Within MACE-MPA-0 (machine-learned potential), Ta4NiIr7 in C2/m is found to have a heat of formation of -0.61 eV/atom. Hf2VMo2 in R-3m was studied in r2SCAN, where its heat of formation equals 0.07 eV/atom. HfV2N3 in P-6m2 was studied in r2SCAN, where its heat of formation equals -1.30 eV/atom. MnSb2O6 in P-31m was studied in r2SCAN, where its heat of formation equals -1.65 eV/atom.